First-principles data

Q: What does GW (G0W0 from r2SCAN) give for Mg2CdAs2 (#156) (start: r²SCAN)?
A: The theoretical band gap is 1.20 eV.

Q: What does r2SCAN+rVV10 give for PbEuCl4 (P4/mmm)?
A: The theoretical band gap is 0.00 eV.

Task: estimate the G0W0 with spin-orbit coupling result for LiBiS2 (Pnma).
Answer: theoretical band gap 2.22 eV

When In2Te3 (α, F-43m) is measured, the band gap is 1.1 eV (298 K).
Task: estimate the HSE result for In2Te3 (Cc).
Answer: theoretical band gap 1.31 eV

Q: What does r2SCAN+rVV10 give for 1212-type TlBa2YCu2O7?
A: The theoretical band gap is 0.41 eV.

Task: estimate the r²SCAN result for Mg4Pt3 (P4/mmm).
Answer: theoretical band gap 0.00 eV

Q: What does HSE give for MnS (manganous sulfide) (#194)?
A: The theoretical band gap is 2.43 eV.

Task: estimate the G0W0 with spin-orbit coupling result for hexagonal lithium cadmium borate.
Answer: theoretical band gap 4.75 eV

Q: What does r²SCAN give for Ta3MoC4 (#221)?
A: The theoretical band gap is 0.00 eV.

Measurements on GeS2 (phase not stated) find a band gap of 3.4 eV.
Q: What does HSE give for GeS2 (germanium disulphide) (#137)?
A: The theoretical band gap is 2.27 eV.

Q: What does r²SCAN give for PbBeF4 (lead tetrafluoroberyllate) (#62)?
A: The theoretical band gap is 5.70 eV.

Task: estimate the HSE result for SbTeCl (#62).
Answer: theoretical band gap 1.61 eV